At the r2SCAN with a full core hole level, an O atom (neighbours Zn at 1.85 Å (which has 4 O), Zn at 1.92 Å (4 O), In at 2.08 Å (6 O)) in InGaZnO₄ (amorphous, quench rate = 270 K/ps) (sample 2, generated by quenching, no defect introduced, smeared by 1 eV, energy axis anchored to the peak position measured for ZnO) (remark: such values missed their lab check; a learned potential made the glass) shows a photon energy at which the O K-edge absorption cross section first reaches 0.25 Mb of 531.55 eV, an E_centroid (O K-edge XAS, 528–548 eV) of 538.74 eV, an energy of the 1st of 4 peaks in the oxygen K-edge X-ray absorption spectrum of 533.2 eV, an O K-edge absorption peak energy (2nd of 4 peaks) of 537.3 eV, an E_peak (O K-edge absorption, peak 3 of 4) of 542.1 eV and an O K-edge XAS peak position (4th of 4 peaks) of 544.1 eV.